Computed values

With r2SCAN, we obtain for LiCa3ErO5 (space group C2) an energy of formation of -3.19 eV/atom.
Calculations on AlZr3Si2Se3 (space group P-4m2) with r2SCAN yield an energy of formation of -1.15 eV/atom.
With HSE06, we obtain for orthorhombic Mg2HgZnO4 (space group Pmn2_1) an energy of formation of -1.77 eV/atom.
Calculations on monoclinic VMo7PdAu3 (space group C2/m) with r2SCAN yield an energy of formation of 0.03 eV/atom.